Calculated properties

When neutral As<sub>P</sub> (site 4 of 6) in orthorhombic Ga<sub>3</sub>AlP<sub>3</sub>As [Pmm2] (32-atom cell, from the pure elements) is calculated with HSE06 (remark: doubtful: it includes the strain energy of another functional's geometry), the energy of formation is 0.16 eV.
When tetragonal Nb<sub>6</sub>VPd [I4/mmm] is calculated with HSE06 (remark: doubtful: it includes the strain energy of another functional's geometry), the E<sub>f</sub> is -0.06 eV atom⁻¹.
When rhombohedral Ga<sub>3</sub>As<sub>2</sub>Sb [R3] is calculated with optB88-vdW, the calculated highest occupied to lowest unoccupied eigenvalue gap is 0.000 eV.
When neutral Hg<sub>i</sub> in orthorhombic Na<sub>2</sub>HgBr<sub>4</sub> [Cmmm] (28-atom cell) is calculated with rMS-RPBEl, the calculated widest gap in the density of states around E<sub>F</sub> is 1.993 eV and the calculated highest occupied to lowest unoccupied eigenvalue gap is 0.829 eV.
When rhombohedral V<sub>2</sub>CGe [R3m] is calculated with r²SCAN, the a-axis length is 2.968 Å and the unit-cell parameter c is 18.39 Å.
When neutral Se<sub>Te</sub> (site 2 of 2) in monoclinic Pt<sub>2</sub>S<sub>2</sub>SeTe [Cm] (36-atom cell) is calculated with r²SCAN+rVV10 (remark: doubtful: the average over energy may be far from the value at the Fermi level itself, and can even change the other way), the DOS within ~0.4 eV of E<sub>F</sub> is 0.167 states/eV per atom.
When the (11-20) surface of BaIrGa2 [R-3m] (12.8 Å film) is calculated with GGA-PBEsol, the E<sub>surf</sub> is 1.05 J m⁻².
When Be substituting for Si in C54 TiSi2 [Fddd] (1 in 24) is calculated with PET-OMat-S (machine-learned potential), the ΔE<sub>sub</sub> is 0.97 eV.
We ran HSE06 on the (100) surface of V4WRu [Cmmm] (10.5 Å film) and found that its DOS within ~0.2 eV of E<sub>F</sub> is 0.649 states/eV per atom.
When neutral Pu<sub>Rh</sub> in cubic PuRh<sub>3</sub> [Pm-3m] (32-atom cell) is calculated with LDA, the DOS within ~0.4 eV of E<sub>F</sub> is 2.154 states/eV per atom, the spin polarization near the Fermi level is 68.09 %, the total spin magnetic moment of the cell is 31.08 μ_B and the largest on-site spin moment is 4.054 μ_B.
When a film, in (100) orientation, of Zr<sub>4</sub>N<sub>5</sub> (about 11 Å thick, with O for the outermost N) is calculated with r²SCAN, the DOS within ~0.2 eV of E<sub>F</sub> is 0.249 states/eV per atom.
When a neutral H interstitial in AlBAs2 [P1] (24-atom cell, from the pure elements) is calculated with r²SCAN+D4, the energy of formation is 1.43 eV.
We ran vdW-DF2 on a hexagonal Y<sub>3</sub>CuGa<sub>2</sub>Al<sub>3</sub>(10-10) slab [P-62m] (12.0 Å film) and found that its electron work function is 3.60 eV.
When the (100) surface of WPd3 [Pmmn] (4.5 Å film) is calculated with GGA-PBEsol, the E<sub>surf</sub> is 2.04 J m⁻².
We ran GW (G0W0@r²SCAN) on Se<sub>S</sub> in hexagonal Zn<sub>3</sub>STe<sub>2</sub> [P6<sub>3</sub>mc] (1 in 8) and found that its calculated widest gap in the density of states around E<sub>F</sub> is 1.547 eV and its calculated highest occupied to lowest unoccupied eigenvalue gap is 1.547 eV.
We ran r²SCAN+rVV10 on W2TlInO2Br8 [P-1] and found that its DOS within ~0.4 eV of E<sub>F</sub> is 0.543 states/eV per atom and its alloy formation enthalpy from the C2/m parent compounds WTlOBr<sub>4</sub> and WInOBr<sub>4</sub> is -1.351 meV atom⁻¹.
When Co2NiAl4 [R3m] is calculated with EAM (force field), the Voigt–Reuss–Hill shear modulus is 44.12 GPa, the aggregate Young's modulus Y (VRH) is 118.4 GPa, the C11 is 165.3 GPa, the C12 is 80.60 GPa, the C13 is 112.5 GPa and the C33 is 212.7 GPa.
We ran rev-vdW-DF2 on Al<sub>Mo</sub> (site 4 of 4) in monoclinic ordered MoSe<sub>0.75</sub>Te<sub>1.25</sub> [Pm] (12.5% Al) (remark: doubtful: the moment doesn't fit the electron count, so bands are partly filled on this k-mesh) and found that its calculated highest occupied to lowest unoccupied eigenvalue gap is 0.000 eV.
We ran r²SCAN-L on Sb<sub>Mn</sub> in theta-manganese mononitride [I4/mmm] (1 in 16) and found that its DOS within ~0.4 eV of E<sub>F</sub> is 0.370 states/eV per atom, its spin polarization near the Fermi level is 3.26 %, its total spin magnetic moment of the cell is 3.382 μ_B and its largest on-site spin moment is 3.607 μ_B.
We ran r²SCAN on an orthorhombic CoPt<sub>2</sub>Cu<sub>4</sub>(100) slab [Immm] (4.0 Å film) and found that its E<sub>surf</sub> is 1.98 J m⁻².
When a cubic TiTaWAl(110) slab [F-43m] (4.5 Å film) is calculated with PBEsol+DMFT, the calculated energy gap is 0.00 eV.
When Zn<sub>Ge</sub> (next to 2 Ge, 3 Mo, 3 Si and 2 W) in orthorhombic WMoSiGe<sub>3</sub> [Amm2] (1 in 18) is calculated with GGA-PBEsol, the DOS within ~0.4 eV of E<sub>F</sub> is 0.271 states/eV per atom.
When tetragonal RbO<sub>8</sub> [P4/mmm] is calculated with LDA, the DOS within ~0.4 eV of E<sub>F</sub> is 0.401 states/eV per atom.
When C<sub>N</sub> (next to 3 Hf and 3 V) in trigonal HfV<sub>3</sub>Ga<sub>2</sub>N<sub>2</sub> [P3m1] (1 in 8) is calculated with GGA-PBEsol, the DOS within ~0.4 eV of E<sub>F</sub> is 0.661 states/eV per atom, the spin polarization near the Fermi level is 1.63 % and the largest on-site spin moment is 0.211 μ_B.
When a monoclinic PtPd<sub>5</sub>(010) slab [C2/m] (8.2 Å film) is calculated with TM (remark: doubtful: it includes the strain energy of another functional's geometry), the E<sub>surf</sub> is 2.20 J m⁻².
We ran r²SCAN on neutral V<sub>Nd</sub> in tetragonal NdIrSi<sub>3</sub> [I4mm] (25-atom cell) and found that its DOS within ~0.4 eV of E<sub>F</sub> is 0.449 states/eV per atom, its spin polarization near the Fermi level is 27.63 %, its total spin magnetic moment of the cell is 12.76 μ_B and its largest on-site spin moment is 2.794 μ_B.
When hexagonal Mo<sub>2</sub>Ga<sub>2</sub>C [P6<sub>3</sub>/mmc] is calculated with PET-MAD-S 1.6 (machine-learned potential), the E<sub>f</sub> is -0.16 eV atom⁻¹.
When neutral As<sub>Sb</sub> (next to 4 Al) in monoclinic InAl<sub>3</sub>AsSb<sub>3</sub> [Pm] (32-atom cell, from the pure elements) is calculated with GGA-PBEsol, the energy of formation is -0.34 eV.
When a nanosheet of monoclinic ordered MoS<sub>0.5</sub>Te<sub>1.5</sub> [C2/m] (1 layer) is calculated with rVV10, the energy of cleavage is 0.45 J m⁻².
When a tetragonal Cd<sub>4</sub>AsSe<sub>2</sub>I(100) slab [I-42m] (6.2 Å film) is calculated with HSE06, the calculated energy gap is 2.41 eV.
We ran r²SCAN on Sb substituting for Ru in RuAl2 [I4/mmm] (1 in 9) (remark: doubtful: the moment doesn't fit the electron count, so bands are partly filled on this k-mesh) and found that its total spin magnetic moment of the cell is 2.63 μ_B and its largest on-site spin moment is 0.478 μ_B.
When the (010) surface of Ag2ZnSiS4 [Pmn21] (13.8 Å film) is calculated with r²SCAN+SOC, the CBM depth below vacuum is 3.47 eV.